Simulation summary

1. amorphous HfO2 film surface with an areal OH density of 6.7/nm², reaction O-H* + Hf(NMe2)4 → O-Hf(NMe2)3* + HNMe2 (Hf(NMe2)4 = tetrakis(dimethylamido)hafnium) at a full inhibitor layer of p-toluidine (bound by toluidine + OH* → C7H8N* + H2O; 4.2 per nm²), less one molecule per cell,, 1.19 nm² surface unit cell: r2SCAN+rVV10 (remark: not checked against measurements; one patch of a glass that a learned potential made) E(separated products) − E(separated reactants) -0.01 eV
2. a-Si3N4 with an areal density of 4.3 per nm² for NH2 and 4.3 per nm² for NH, bis(cyclopentadienyl)dihydridomolybdenum adsorbed on a full inhibitor layer of acetic acid (bound by AcOH + NH2* → C2H3O2* + NH3; 4.3 per nm²), less one molecule per cell,, 1.16 nm² surface unit cell: rev-vdW-DF2//r2SCAN+rVV10 (remark: not checked against measurements; one patch of a glass that a learned potential made; the slab has a lower form) molecular adsorption energy (negative if bound) -0.76 eV